Computed values

* surface step CHCHCCH* + O* → CHCCHC* + OH* on the (100) face of rhodium: harmonic transition-state theory on r2SCAN+rVV10//rev-vdW-DF2 (remark: the same calculation in rev-vdW-DF2 missed its lab check on barriers) log10 of the site-normalized forward rate constant in s⁻¹ at unit coverages, 200 °C 0.2, log10 of the site-normalized forward rate constant in s⁻¹ at unit coverages, 300 °C 2.4, log10 of the site-normalized forward rate constant in s⁻¹ at unit coverages, 400 °C 3.9, log10 of the reverse reaction rate per site in s⁻¹ at unit coverages and 300 °C 2.8